Computed values

splitting of AlH(CH3)2* into AlH(CH3)* and CH3* on the aluminum-terminated (001) face of theta-CuAl2 after preadsorption of 9.6 chlorine atoms per square nanometer, 1.46 nm² cell by r2SCAN+rVV10//rev-vdW-DF2 (remark: the same calculation in rev-vdW-DF2 missed its lab check on clean surfaces' barriers; the layer has a lower arrangement that the search missed; the barrier may be too high, as the path starts above the reactants' lowest state; the surface itself rearranges; the layer rearranges into a higher form than its reference, and a lower one may exist; may include a further rebuilding of the surface; it binds differently on the clean surface) → energy of the transition state less that on the clean surface, both relative to the gas 1.53 eV
Mo(CH2CHCH2)4* → Mo(CH2CHCH2)3* + CH2CHCH2* on NH-precovered Mo(110) (9.1 NH/nm²), 1.75 nm² cell by optB88-vdW//rev-vdW-DF2 (remark: the same calculation in rev-vdW-DF2 missed its lab check on clean surfaces' barriers; the layer has a lower arrangement that the search missed; it binds differently on the clean surface) → energy of the transition state less that on the clean surface, both relative to the gas 1.10 eV
reaction Ni(CH2CHCH2)(Cp)* → Ni(CH2CCH2)(Cp)* + H* on Ni-terminated δ-Ni2Si(100) (axes b < a < c) precovered with 1.9 CH2CHCH2 per nm², 1.05 nm² cell by r2SCAN+rVV10//rev-vdW-DF2 (remark: the same calculation in rev-vdW-DF2 missed its lab check on clean surfaces' barriers; the layer rearranges into a higher form than its reference, and a lower one may exist; close to its periodic image, so may depend on the cell's size; DFT didn't follow the whole path; it binds differently on the clean surface) → energy of the transition state less that on the clean surface, both relative to the gas 0.97 eV
Ir(CH2CHCH2)(CO)3* → Ir(CH2CHCH2)(CO)2* + CO* on CH2CHCH2-precovered Ir(111) (3.1 CH2CHCH2/nm²), 1.61 nm² cell by RPBE//rev-vdW-DF2 (remark: the clean surface's value is doubtful; it binds differently on the clean surface) → energy of the transition state less that on the clean surface, both relative to the gas 2.45 eV
the reaction SiHCl3* → SiCl3* + H* on Ru/Si-terminated CsCl-type RuSi(110) precovered with 6.2 CO per nm², 0.97 nm² cell by RPBE//rev-vdW-DF2 (remark: the clean surface's value is doubtful; DFT didn't follow the whole path) → energy of the transition state less that on the clean surface, both relative to the gas 0.92 eV
reaction Ni(acac)2* → Ni(acac)* + acac* on Al/Ni-terminated NiAl(110) precovered with 4.9 C2H5 per nm², 1.64 nm² cell, acac: acetylacetonate by rev-vdW-DF2 (remark: this method missed its lab check on clean surfaces' barriers; the layer rearranges into a higher form than its reference, and a lower one may exist; getting through the layer probably has a higher barrier; DFT didn't follow the whole path; it binds differently on the clean surface; the clean surface's value is doubtful) → energy of the transition state less that on the clean surface, both relative to the gas 1.12 eV
SiH3CH3* dissociation to CH3* + SiH3* on Si-precovered CoSi(100) (Co/Si termination, 13.7 Si adatoms nm⁻²), 1.17 nm² cell by r2SCAN+rVV10//rev-vdW-DF2 (remark: the same calculation in rev-vdW-DF2 missed its lab check on clean surfaces' barriers; the clean surface was searched harder than the layer; the slab's lower magnetic state isn't used; it binds differently on the clean surface; the clean surface's value is doubtful) → energy of the transition state less that on the clean surface, both relative to the gas 1.88 eV
the reaction WBr5* → WBr4* + Br* on Si-terminated tetragonal WSi2(112) precovered with 5.6 Br per nm², 1.24 nm² cell by r2SCAN+rVV10//rev-vdW-DF2 (remark: the same calculation in rev-vdW-DF2 missed its lab check on clean surfaces' barriers; the layer has a lower arrangement that the search missed; the surface itself rearranges; the layer rearranges into a lower form than its reference; it binds differently on the clean surface) → energy of the transition state less that on the clean surface, both relative to the gas 4.49 eV
bond-breaking step Ru(CH2CHCHCH2)(CO)3* → Ru(CH2CHCHCH)(CO)3* + hydrogen adatom on ruthenium (0001) with a preadsorbed NH density of 7.5 nm⁻², 1.59 nm² cell by optB88-vdW//rev-vdW-DF2 (remark: the same calculation in rev-vdW-DF2 missed its lab check on clean surfaces' barriers; the layer has a lower arrangement that the search missed; it binds differently on the clean surface) → energy of the transition state less that on the clean surface, both relative to the gas 1.57 eV
dissociation of adsorbed Si3H8 into adsorbed SiH3SiH2 and SiH3 on the Si-terminated (111) surface of C54 TiSi2 carrying 4.4 CH3CH(CH3)O per nm², 1.36 nm² cell by optB88-vdW//rev-vdW-DF2 (remark: the same calculation in rev-vdW-DF2 missed its lab check on clean surfaces' barriers; the layer has a lower arrangement that the search missed; the saddle has no imaginary mode on a rigid slab; the surface itself rearranges; counts from the reactant's rearranged layer; the top may be too high, as its layer is in a higher form than the reactant's; the search may have missed a lower arrangement of the layer; it binds differently on the clean surface) → energy of the transition state less that on the clean surface, both relative to the gas 2.51 eV
reaction PtF6* → PtF5* + F* on Si-terminated PtSi(011) (axes b < a < c) precovered with 5.1 F per nm², 1.58 nm² cell by RPBE//rev-vdW-DF2 (remark: the barrier may be too high, as the path starts above the reactants' lowest state; the surface itself rearranges; the layer rearranges into a higher form than its reference, and a lower one may exist; a lower path, on which other bonds change too, may exist; further bonds break past the saddle) → energy of the transition state less that on the clean surface, both relative to the gas 3.23 eV
reaction Rh(CH2CHCH2)(CO)2* → Rh(CH2CHCH2)(CO)* + CO* on Si-terminated MnP-type RhSi(011) (axes b < a < c) precovered with 3.8 CH2CHCH2 per nm², 1.58 nm² cell by r2SCAN+rVV10//rev-vdW-DF2 (remark: the same calculation in rev-vdW-DF2 missed its lab check on clean surfaces' barriers; the layer has a lower arrangement that the search missed; the layer rearranges into a higher form than its reference, and a lower one may exist; the clean surface's value is doubtful) → energy of the transition state less that on the clean surface, both relative to the gas 0.89 eV
AlCl3* dissociation to AlCl2* and Cl* on the Al/Ir-terminated IrAl(110) surface at a preadsorbed CH2CHCH2 coverage of 2.9 nm⁻², 1.02 nm² cell by optB88-vdW//rev-vdW-DF2 (remark: the same calculation in rev-vdW-DF2 missed its lab check on clean surfaces' barriers; the saddle has no imaginary mode on a rigid slab; the clean surface's value is doubtful) → energy of the transition state less that on the clean surface, both relative to the gas -0.23 eV
splitting of Si3H8* into SiH3SiH2* and SiH3* on the silicon-terminated (110) face of Mo3Si already carrying 14.8 adsorbed fluorine atoms per square nanometer, 1.35 nm² cell by optB88-vdW//rev-vdW-DF2 (remark: the same calculation in rev-vdW-DF2 missed its lab check on clean surfaces' barriers; the layer has a lower arrangement that the search missed; the surface itself rearranges; counts from the reactant's rearranged layer; the top may be too high, as its layer is in a higher form than the reactant's; may include a further rebuilding of the surface; the barrier may be too low, as DFT didn't follow the whole path; an earlier saddle may be higher; it binds differently on the clean surface) → energy of the transition state less that on the clean surface, both relative to the gas 4.16 eV
TaI5* → TaI4* + I* step on Si-terminated TaSi2(10-12) at a CH3 precoverage of 6.5 nm⁻², 1.53 nm² cell by optB88-vdW//rev-vdW-DF2 (remark: the same calculation in rev-vdW-DF2 missed its lab check on clean surfaces' barriers; the surface itself rearranges; the clean surface was searched harder than the layer; it binds differently on the clean surface; the clean surface's value is doubtful) → energy of the transition state less that on the clean surface, both relative to the gas 1.60 eV
reaction of adsorbed RhCl3 with adsorbed Si to give adsorbed RhCl2 and adsorbed SiCl on Rh(111) pre-covered with 9.9 Si atoms per nm², 1.01 nm² cell by optB88-vdW//rev-vdW-DF2 (remark: the same calculation in rev-vdW-DF2 missed its lab check on clean surfaces' barriers; the clean surface's value is doubtful) → energy of the transition state less that on the clean surface, both relative to the gas -0.27 eV
the reaction Al(CH3)2Cl* → Al(CH3)2* + Cl* on Al-terminated Al3Ti(110) precovered with 17.1 Al per nm², 1.4 nm² cell by r2SCAN+rVV10//rev-vdW-DF2 (remark: the same calculation in rev-vdW-DF2 missed its lab check on clean surfaces' barriers; the clean surface's value is doubtful) → energy of the transition state less that on the clean surface, both relative to the gas 0.64 eV
the reaction Al(CH3)2Cl* → Al(CH3)Cl* + CH3* on Al-terminated γ-TiAl(110) precovered with 8.8 CH3 per nm², 1.37 nm² cell by r2SCAN+rVV10//rev-vdW-DF2 (remark: the same calculation in rev-vdW-DF2 missed its lab check on clean surfaces' barriers; the layer has a lower arrangement that the search missed; the barrier may be too high, as the path starts above the reactants' lowest state; the saddle has no imaginary mode on a rigid slab; the surface itself rearranges; counts from the reactant's rearranged layer; the top may be too high, as its layer is in a higher form than the reactant's; the search may have missed a lower arrangement of the layer; may include a further rebuilding of the surface; the layer is metastable; DFT didn't follow the whole path; the slab's lower magnetic state isn't used; it binds differently on the clean surface) → energy of the transition state less that on the clean surface, both relative to the gas 1.24 eV
Ni(CO)4* ⟶ Ni(CO)3* + CO* on Ni/Si-terminated NiSi(111) with a prior CO areal density of 6.9 per nm², 1.16 nm² cell by r2SCAN+rVV10//rev-vdW-DF2 (remark: the same calculation in rev-vdW-DF2 missed its lab check on clean surfaces' barriers; the surface itself rearranges; the layer rearranges into a higher form than its reference, and a lower one may exist; it binds differently on the clean surface; the clean surface's value is doubtful) → energy of the transition state less that on the clean surface, both relative to the gas 0.96 eV
elementary step AlH(CH3)2* → Al(CH3)2* + H* on the Al termination of Al3Ta(110) at 8.6 nm⁻² Cl precoverage, 1.4 nm² cell by r2SCAN+rVV10//rev-vdW-DF2 (remark: the same calculation in rev-vdW-DF2 missed its lab check on clean surfaces' barriers; the layer has a lower arrangement that the search missed; the surface itself rearranges; counts from the reactant's rearranged layer; may include a further rebuilding of the surface; the barrier may be too low, as DFT didn't follow the whole path; it binds differently on the clean surface) → energy of the transition state less that on the clean surface, both relative to the gas 0.09 eV
reaction AlCl3* → AlCl2* + Cl* on Al/Sc-terminated Al3Sc(111) precovered with 2.5 (MeCp) per nm², 2.03 nm² cell by RPBE//rev-vdW-DF2 (remark: the saddle has no imaginary mode on a rigid slab; the surface itself rearranges; the layer rearranges into a higher form than its reference, and a lower one may exist; may include a further rebuilding of the surface; the clean surface's cell may differ in width) → energy of the transition state less that on the clean surface, both relative to the gas 1.01 eV
splitting of Nb(CH3)3Cl2* into Nb(CH3)2Cl2* and CH3* on the silicon-terminated (10-12) face of NbSi2 already carrying 7.8 adsorbed chlorine atoms per square nanometer, 1.53 nm² cell by r2SCAN+rVV10//rev-vdW-DF2 (remark: the same calculation in rev-vdW-DF2 missed its lab check on clean surfaces' barriers; the layer has a lower arrangement that the search missed; the surface itself rearranges; DFT didn't follow the whole path; it binds differently on the clean surface) → energy of the transition state less that on the clean surface, both relative to the gas 1.61 eV
reaction Ru(Me-amd)2(CO)2* → Ru(Me-amd)(CO)2* + Me-amd* on Al-terminated RuAl(100) precovered with 4.3 C2H5 per nm², 1.61 nm² cell, Me-amd: N,N'-dimethylacetamidinate by r2SCAN+rVV10//rev-vdW-DF2 (remark: the same calculation in rev-vdW-DF2 missed its lab check on clean surfaces' barriers; the barrier may be too high, as the path starts above the reactants' lowest state; only an estimate, as no saddle converged; it binds differently on the clean surface; the clean surface's value is doubtful) → energy of the transition state less that on the clean surface, both relative to the gas 1.89 eV
the reaction SiHCl3* → SiHCl2* + Cl* on Si-terminated tetragonal MoSi2(112) precovered with 8.1 Cl per nm², 1.24 nm² cell by rev-vdW-DF2 (remark: this method missed its lab check on clean surfaces' barriers; the layer has a lower arrangement that the search missed; the surface itself rearranges; the layer rearranges into a higher form than its reference, and a lower one may exist; may include a further rebuilding of the surface; it binds differently on the clean surface) → energy of the transition state less that on the clean surface, both relative to the gas 2.16 eV